Computed values

According to PET-OMat-S (machine-learned potential), GaAs [P6₃/mmc] has a shear modulus (Hill average) of 11.59 GPa, a Young's modulus (Hill average) of 33.04 GPa and an energy relative to the zinc blende structure of 332.2 meV/atom. Measurements on GaAs (F-43m) find a shear modulus of 46.6 GPa. Measurements on GaAs (zincblende, F-43m) find a Young's modulus of 120 GPa. At the PBE level, Sc₄Ni₇Si₂ [Pbam] shows a largest spin moment on one atom of 0.000 μB.